We ran r2SCAN+rVV10 on a freestanding anatase (I41/amd) TiO2 (100) slab with 8 cation layers (2×1 lateral supercell (A = 72 Å²), top and bottom surfaces each carrying 7 H2O) (remark: not checked against measurements; these methods wrongly put other TiO2 phases below rutile) and found that its relative energy (bulk P42/mnm rutile plus free H2O at 0 K taken as zero) is -160.2 meV per cation and its energy of the bulk counterpart above bulk rutile (P42/mnm) is -4.3 meV per cation.